PET-OMat-S (machine-learned potential) gives orthorhombic Cd6Sn2S4Te3Se in Fmm2 (remark: doubtful: the cell and its end members may not have kept one structure) an alloy formation enthalpy from the Pmm2 parent compounds Cd3SnS2Se2 and Cd3SnS2Te2 of 2.513 meV per atom.

DFT-r2SCAN gives substitutional Ni on the Nb site (7-fold site) in tetragonal niobium selenide (Nb5Se4) in I4/m (1/15 substitution) a lattice parameter along the a axis of 9.872 angstrom, a unit-cell parameter c of 3.490 angstrom, an average distance from the impurity site to the 7 nearest atoms of 2.715 angstrom and a relative change in volume per atom of -0.253 %.

HSEsol gives Bi substituting for Sn in D019 Ti3Sn in P63/mmc (1 in 6) a DOS within ~0.4 eV of EF of 0.806 states/eV per atom.

optB86b-vdW gives a neutral B interstitial in Sb3Te2S in P-3m1 (48-atom cell, from the pure elements) (remark: doubtful: it includes the strain energy of another functional's geometry) an E_form of 2.53 eV.

DFT-PBEsol gives substitutional N on the O site (site 1 of 4) in monoclinic CuZnP2O7 in C2 (1/28 substitution) (remark: doubtful: the moment doesn't fit the electron count, so bands are partly filled on this k-mesh) a total spin moment per cell of 4.322 μ_B and a maximum local spin moment of 0.649 μ_B.

DFT-r2SCAN predicts that substitutional Co on the Pd site in cubic WPd12 intermetallic in Im-3 (1/24 substitution) has a lattice parameter along the a axis of 7.370 angstrom, an average distance from the impurity site to the 11 nearest atoms of 2.721 angstrom and a relative change in volume per atom of -0.577 %.

PET-OMAD-S (machine-learned potential) predicts that orthorhombic Ru3Ga2Al intermetallic in Cmmm has a volume per atom of 13.3 Å^3/atom.

MACE-MPA-0 (machine-learned potential) predicts that a neutral missing La atom (14-fold site) in tetragonal lanthanum indium arsenide (La5In2As) in I4/mcm (32-atom supercell, elemental reference states) has an E_form of 1.85 eV.